Computed values

crystal  space group  functional  result
LiSr2ScB4O10  P21/c  r²SCAN  formation energy -3.01 eV per atom
NaBaScF6  P-31c  r²SCAN  field gradient Vzz (F) 2.30 ×10²¹ V/m²; field gradient's asymmetry (F) 0.33
Ca2Pt5P2  P4/mmm  r²SCAN  colour CIELAB (L*) 84; colour CIELAB (a*) -3; colour CIELAB (b*) 10; colour CIELAB (C*) 10
Y5Bi4S  I4/m  r2SCAN+rVV10  field gradient Vzz (Bi) -1.74 ×10²¹ V/m²; field gradient's asymmetry (Bi) 0.20; quadrupole coupling size (Bi) 17.7 MHz; highest NQR line (Bi) 2.94 MHz; field gradient Vzz (S) 1.13 ×10²¹ V/m²; field gradient's asymmetry (S) 0.00
CsTiSe3  P-1  r2SCAN + SOC  valence spin splitting 0.00 meV; valence spin splitting coefficient α 0.00 eV Å; conduction spin splitting 0.00 meV; conduction spin splitting coefficient α 0.00 eV Å
Th2H2SeS2  R-3m  r2SCAN + SOC  valence spin splitting 0.00 meV; valence spin splitting coefficient α 0.00 eV Å; conduction spin splitting 0.00 meV; conduction spin splitting coefficient α 0.00 eV Å
C16H26Cl2CoN2O2  P-1  r2SCAN+rVV10  field gradient Vzz (Cl) 6.60 ×10²¹ V/m²; field gradient's asymmetry (Cl) 0.31; quadrupole coupling size (Cl) 13.0 MHz; highest NQR line (Cl) 6.63 MHz
Cs2Pd4U6S17  P4/mnc  r²SCAN  energy above hull 0.0 meV/atom; cohesive energy 4.95 eV/atom; density 6.23 g/cm³; formation energy with spin-orbit coupling -1.476 eV/atom
Ca2SiSe4  Ama2  r2SCAN+rVV10  formation energy -1.53 eV per atom
Fr4TeSe  P4/mmm  r2SCAN+rVV10  mean Bader basin volume (Fr) 47.3 Å³; mean Bader basin volume (Te) 63.3 Å³; mean Bader basin volume (Se) 51.5 Å³
LaPd2BiSb  P4/nmm  r²SCAN  electrons per atom (filled shells, Bi 6s) 1.8; band centre from the Fermi level (filled shells, Bi 6s) -11.14 eV; electrons per atom (filled shells, Bi 6p) 3.3; band centre from the Fermi level (filled shells, Bi 6p) -3.39 eV; electrons per atom (filled shells, Sb 5s) 1.5; band centre from the Fermi level (filled shells, Sb 5s) -10.09 eV
C15H26Br2N2Zn  P1  r2SCAN+rVV10  energy above hull 91 meV/atom; cohesive energy 4.35 eV/atom; density 1.88 g/cm³